We ran PBEsol+DMFT on TiTa2GeC4 (#160) and found that its largest lasting moment of a d shell in the paramagnet is 0.000 μB, its largest instantaneous moment of a d shell is 1.485 μB and its mass enhancement of the quasiparticles is 1.026. When NaBaCoH6 (F-43m) is calculated with PBEsol+DMFT, the largest lasting moment of a d shell in the paramagnet is 0.000 μB and the largest instantaneous moment of a d shell is 1.189 μB. When Zr4HfTaMo2C8 (C2/m) (-2% biaxial strain in the (001) plane) is calculated with PBEsol+DMFT, the largest lasting moment of a d shell in the paramagnet is 0.114 μB, the largest instantaneous moment of a d shell is 1.735 μB and the mass enhancement of the quasiparticles is 1.055. When TaW4MoN6 (P-6m2) (+3% biaxial strain in the (11-20) plane, other dimensions held) is calculated with PBEsol+DMFT, the largest lasting moment of a d shell in the paramagnet is 0.643 μB, the largest instantaneous moment of a d shell is 1.872 μB and the mass enhancement of the quasiparticles is 1.274. We ran PBEsol+DMFT on MnIrCoPb intermetallic (#216) and found that its largest lasting moment of a d shell in the paramagnet is 3.835 μB and its largest instantaneous moment of a d shell is 3.948 μB. When CdScRhPt (F-43m) is calculated with PBEsol+DMFT, the largest lasting moment of a d shell in the paramagnet is 0.077 μB, the largest instantaneous moment of a d shell is 1.119 μB and the mass enhancement of the quasiparticles is 1.074. We ran PBEsol+DMFT on VW intermetallic (#221) and found that its largest lasting moment of a d shell in the paramagnet is 0.140 μB, its largest instantaneous moment of a d shell is 1.779 μB and its mass enhancement of the quasiparticles is 1.116. We ran PBEsol+DMFT on Au7Ni2 (P-31m) and found that its largest lasting moment of a d shell in the paramagnet is 0.534 μB, its largest instantaneous moment of a d shell is 1.017 μB and its mass enhancement of the quasiparticles is 2.676. We ran PBEsol+DMFT on Co4Rh intermetallic (#87) and found that its largest lasting moment of a d shell in the paramagnet is 0.694 μB, its largest instantaneous moment of a d shell is 1.622 μB and its mass enhancement of the quasiparticles is 2.069. When the copper bismuth manganese selenide Cu2BiMnSe4 (#121) (constrained to the Cu2InMnSe4 lattice) is calculated with PBEsol+DMFT, the largest lasting moment of a d shell in the paramagnet is 4.028 μB and the largest instantaneous moment of a d shell is 4.127 μB. We ran PBEsol+DMFT on Fe6Si (R-3m) (at 5 GPa) and found that its largest lasting moment of a d shell in the paramagnet is 2.010 μB and its largest instantaneous moment of a d shell is 2.417 μB. When CrPd2 intermetallic (#11) ((001) plane strained biaxially by +2.4%) is calculated with PBEsol+DMFT, the largest lasting moment of a d shell in the paramagnet is 4.101 μB and the largest instantaneous moment of a d shell is 4.228 μB. When the chromium nickel sulfide CrNi2S4 (#2) is calculated with PBEsol+DMFT (remark: not the ground state), the largest lasting moment of a d shell in the paramagnet is 1.968 μB and the largest instantaneous moment of a d shell is 2.587 μB. When Mn3CuAl4 intermetallic (#47) is calculated with PBEsol+DMFT, the largest lasting moment of a d shell in the paramagnet is 1.989 μB, the largest instantaneous moment of a d shell is 2.570 μB and the mass enhancement of the quasiparticles is 3.650. When Mg3HfRh8 intermetallic (#156) is calculated with PBEsol+DMFT, the largest lasting moment of a d shell in the paramagnet is 0.080 μB, the largest instantaneous moment of a d shell is 1.241 μB and the mass enhancement of the quasiparticles is 1.146. When the indium iron cobalt nitride In2FeCo9N3 (#164) is calculated with PBEsol+DMFT, the largest lasting moment of a d shell in the paramagnet is 2.934 μB and the largest instantaneous moment of a d shell is 3.047 μB. We ran PBEsol+DMFT on the nickel aluminum phosphide Ni8Al2P (#71) and found that its largest lasting moment of a d shell in the paramagnet is 0.107 μB, its largest instantaneous moment of a d shell is 1.005 μB and its mass enhancement of the quasiparticles is 1.420. When FePt5 intermetallic (#12) ((100) plane strained biaxially by -1%) is calculated with PBEsol+DMFT, the largest lasting moment of a d shell in the paramagnet is 2.823 μB and the largest instantaneous moment of a d shell is 2.973 μB. When A15 V3Sn (Pm-3n) is calculated with PBEsol+DMFT, the largest lasting moment of a d shell in the paramagnet is 0.417 μB, the largest instantaneous moment of a d shell is 1.960 μB and the mass enhancement of the quasiparticles is 1.431. We ran PBEsol+DMFT on Co4Ni3Cu intermetallic (#10) and found that its largest lasting moment of a d shell in the paramagnet is 1.030 μB, its largest instantaneous moment of a d shell is 1.664 μB and its mass enhancement of the quasiparticles is 2.396. When the potassium sodium manganese hydride KNaMnH6 (#129) is calculated with PBEsol+DMFT, the largest lasting moment of a d shell in the paramagnet is 3.247 μB and the largest instantaneous moment of a d shell is 3.409 μB. We ran PBEsol+DMFT on Ni7Mg intermetallic (#225) ((001) plane strained biaxially by -1%) and found that its largest lasting moment of a d shell in the paramagnet is 0.259 μB, its largest instantaneous moment of a d shell is 1.027 μB and its mass enhancement of the quasiparticles is 2.118. We ran PBEsol+DMFT on HgCoC4N4Se4 (#82) (ε_biax = +1.6% in the (001) plane, all other strains zero) and found that its largest lasting moment of a d shell in the paramagnet is 2.789 μB and its largest instantaneous moment of a d shell is 2.840 μB. We ran PBEsol+DMFT on the molybdenum silicide Mo2Si (#162) and found that its largest lasting moment of a d shell in the paramagnet is 0.062 μB, its largest instantaneous moment of a d shell is 1.762 μB and its mass enhancement of the quasiparticles is 1.109.